| Compound | Space group | System | Method | ΔH_f [eV/atom] |
|---|---|---|---|---|
| Mg3Ni2In2 | R-3m | - | DFT (PBEsol) | -0.18 |
| GaAl3SbPAs2 | Imm2, orthorhombic | Imm2-ordered, unlike-pair fraction 50% | PET-MAD-S 1.6+D3(BJ) (machine-learned potential) | -0.45 |